{"formula": "BaPdGa", "sg": "P213", "xc": "DFT-PBEsol", "volume [Å³ per atom]": 26.4}
{"formula": "TlGaF6", "sg": "R-3", "xc": "DFT-HSE06", "calculated widest gap near the Fermi level [eV]": 5.001, "calculated gap between filled and empty levels [eV]": 5.001}
{"formula": "orthorhombic InSc4Y2N7", "sg": "#44", "case": "neutral vacant N site (site 1 of 7), 28-atom cell", "xc": "DFT-HSE06", "calculated widest gap near the Fermi level [eV]": 0.653, "calculated gap between filled and empty levels [eV]": 0.000}
{"formula": "tetragonal RuV7 (100)", "sg": "#139", "case": "10.5 Å film", "xc": "AM05", "calculated band gap [eV]": 0.00}
{"formula": "hexagonal PtHf6Te2 (10-10)", "sg": "#189", "case": "6.6 Å film", "xc": "rMS-RPBEl", "work function [eV]": 3.71}
{"formula": "orthorhombic Pt4CoFe5", "sg": "#47", "case": "Pd substitutional on Co, 1 in 4", "xc": "DFT-PBEsol", "density of states within about 0.4 eV of the Fermi level [states/eV per atom]": 0.887, "spin polarisation near the Fermi level [%]": -30.34, "net spin moment of the cell [μB]": 66.55, "largest spin moment on one atom [μB]": 2.888}
{"formula": "scheelite scandium orthovanadate", "case": "La substitutional on vanadium, 1 in 8", "xc": "r2SCAN+D3(BJ)-ATM", "substitution energy [eV]": 3.65}
{"formula": "tetragonal Mg2Ca6Sr", "sg": "#123", "case": "neutral vacant Sr site, 36-atom cell, from the pure elements", "xc": "BEEF-vdW", "remark": "doubtful: it includes the strain energy of another functional's geometry", "defect formation energy [eV]": 2.02}
{"formula": "hexagonal ordered Ga0.75Al0.25Se", "sg": "#186", "case": "neutral vacant Se site (site 3 of 4), 48-atom cell, from the pure elements", "xc": "HSE06+D3(BJ)", "remark": "doubtful: it includes the strain energy of another functional's geometry", "defect formation energy [eV]": 3.47}
{"formula": "tetragonal MoCu7Au8", "sg": "#139", "case": "middle pair", "xc": "GAM", "remark": "doubtful: it includes the strain energy of another functional's geometry", "interaction energy of the pair (negative for attraction) [eV]": -0.955}
{"formula": "tetragonal pentavanadium trisilicide", "expt.": "band gap = 0 eV (metallic, no gap)", "xc": "HSEsol", "calculated band gap [eV]": 0.00}
{"formula": "hexagonal GaFeZr", "sg": "#189", "xc": "DFT-PBEsol", "density [g/cm³]": 7.941, "mean distance to the nearest neighbour [Å]": 2.561, "lattice constant a [Å]": 6.969, "lattice constant c [Å]": 3.234, "mean distance from Fe to its 6 nearest neighbours [Å]": 2.574}
{"formula": "orthorhombic Sn2Sr3BaO8", "sg": "#38", "xc": "DFT-PBEsol", "calculated band gap [eV]": 2.78}
{"formula": "triclinic ordered ReSe0.5Te1.5", "sg": "#2", "case": "sheet, 1 layer", "xc": "BEEF-vdW", "hole mass (harmonic mean over directions) [m_e]": 0.969}
{"formula": "orthorhombic thallium(I) triiodide (010)", "sg": "#62", "case": "12.4 Å film", "xc": "DFT-HSE06", "electron affinity [eV]": 4.04}
{"formula": "Pt3Al", "sg": "P4/mbm", "case": "Sc substituting for Pt (site 3 of 3), 1 in 24", "xc": "DFT-r2SCAN", "density of states within about 0.4 eV of the Fermi level [states/eV per atom]": 0.417}
{"formula": "monoclinic ZrHfO", "sg": "#10", "xc": "DFT-PBEsol", "density of states within about 0.4 eV of the Fermi level [states/eV per atom]": 0.336}
{"formula": "hexagonal RhHfAs", "sg": "#189", "xc": "DFT-r2SCAN", "energy of formation [eV per atom]": -1.00}
{"formula": "orthorhombic Co4Mg2As3P", "sg": "#38", "xc": "DFT-HSE06", "remark": "doubtful", "volume [Å³ per atom]": 14.4}
{"formula": "monoclinic Sn6AgAu2Pd3", "sg": "#12", "case": "Cd substitutional on Sn (next to 2 Ag, 1 Au and 3 Pd), 1 in 18", "xc": "PET-MAD-S 1.6 (machine-learned potential)", "substitution energy [eV]": 0.15}
{"formula": "rhombohedral Cu3Sr (11-20)", "sg": "#166", "case": "8.3 Å film", "xc": "r2SCAN+D3(BJ)", "density of states within about 0.2 eV of the Fermi level [states/eV per atom]": 0.380}
{"formula": "orthorhombic GaRuSr4O8", "sg": "#65", "xc": "optB86b-vdW", "remark": "not the ground state", "largest spin moment on one atom [μB]": 1.865}
{"formula": "inverse spinel magnesium indate", "sg": "#74", "case": "Ag substitutional on Mg, 1 in 4", "xc": "DFT-HSE06", "remark": "doubtful", "calculated widest gap near the Fermi level [eV]": 1.396}
{"formula": "orthorhombic SnPb3SSe3", "sg": "#25", "case": "As substitutional on Se (site 2 of 3), 1 in 12", "xc": "BEEF-vdW", "remark": "doubtful: the cells may differ in a second way, such as a distortion that only some of them made, so their differences needn't come from the stated change", "substitution energy [eV]": 1.33}
{"formula": "monoclinic Rh6Mg5P", "sg": "#12", "case": "Ni substitutional on Rh (13-fold site), 1 in 12", "xc": "DFT-r2SCAN", "density of states within about 0.4 eV of the Fermi level [states/eV per atom]": 0.315}
{"formula": "tetragonal NiPt4Fe4 (100)", "sg": "#139", "case": "4.0 Å film", "xc": "HISS", "remark": "doubtful", "spin polarisation near the Fermi level [%]": -50.55}
{"formula": "Fe2Co", "sg": "P-3m1", "xc": "DFT-HSE06", "density of states within about 0.2 eV of the Fermi level [states/eV per atom]": 0.263, "spin polarisation near the Fermi level [%]": -26.59, "largest spin moment on one atom [μB]": 3.115}
{"formula": "orthorhombic InAg2Au3 (100)", "sg": "#59", "case": "9.6 Å film", "xc": "OFR2", "calculated band gap [eV]": 0.00}
{"formula": "trigonal Al2GaInN4", "sg": "#156", "xc": "DD-r2SCANH", "calculated widest gap near the Fermi level [eV]": 2.705, "calculated gap between filled and empty levels [eV]": 2.705}
{"formula": "Zr2ZnN", "sg": "Cmcm", "case": "(100) surface, 6.5 Å film", "xc": "DFT-r2SCAN", "remark": "doubtful: the cells may differ in a second way, such as a distortion that only some of them made, so their differences needn't come from the stated change", "density of states within about 0.2 eV of the Fermi level [states/eV per atom]": 0.694}
{"formula": "β-Nb2C", "sg": "P-31m", "case": "(11-20) surface, 10.8 Å film", "xc": "DFT-HSE06", "density of states within about 0.2 eV of the Fermi level [states/eV per atom]": 0.426}
{"formula": "BaSn2Ge2", "sg": "I4/mmm", "xc": "DFT-PBEsol", "energy of formation [eV per atom]": -0.33}